Simulation summary

* SnZnO$_{2}$ (space group P4mm, no. 99): LDA formation enthalpy -1.25 eV/atom
* Ti$_{2}$NbO$_{6}$ (space group P-3m1, no. 164): r2SCAN net magnetization 0.11 μ_B/atom
* BeY2As2Te (space group P-6m2): PW91 (remark: doubtful; without LO-TO splitting) highest phonon wavenumber at q = 0 (without LO–TO splitting) 842 1/cm
* Ni$_{3}$Pt$_{3}$Fe$_{2}$ (space group P4mm, no. 99), ε$_{biax}$ = +2% in the (001) plane, all other strains zero: PBE electronic density of states near the Fermi level (within about 0.2 eV) 0.845 states/eV per atom, spin polarisation near the Fermi level -53.42 %, largest on-site spin moment 3.203 Bohr magnetons